Within AM05, CuPt-type InGaP₂ is found to have a calculated minimum direct band gap of 0.670 eV. Measurements on InGaP2 (R3m) find a band gap of 1.85 eV (CuPt-ordered, 298 K, ordered alloy, smallest gap observed).

monoclinic SnSi₃C₂Ge₂ in Pm, monoclinic was studied in GGA-PBE, where its ΔHf equals 0.35 eV per atom.

Within r²SCAN, the (110) surface of Mn2GaAl in Pmmm (10.9 Å film) is found to have a largest atomic spin magnetic moment of 3.554 μ_B.

Cd2Zn6SeS5Te2 in Cmm2 was studied in PET-OMat-S (machine-learned potential), where its ΔHf equals -0.64 eV per atom.

Within GGA-PBE, the orthorhombic CoB(001) surface in Pnma, orthorhombic (3.9 Å film) is found to have a WF of 5.23 eV.

The (100) surface of ZrPtGe2 in Pmn21 (4.1 Å film) was studied in r²SCAN (remark: doubtful), where its WF equals 4.55 eV.

Within r²SCAN, a slab cut parallel to the (0001) plane of Ni (about 10 Å thick, with Au for the outermost Ni) is found to have a WF of 4.89 eV.

Within PET-OMAD-S (machine-learned potential), the vacancy-ordered double perovskite Rb₂SnCl₆(111) surface (5.8 Å film) is found to have a surface energy γ of 0.05 J/m2.